Ti3Ta2C4 in C2/m was studied in DFT-r2SCAN, where its mean Bader charge (Ti) equals 1.69 e, its mean Bader charge (Ta) equals 1.37 e and its mean Bader charge (C) equals -1.95 e.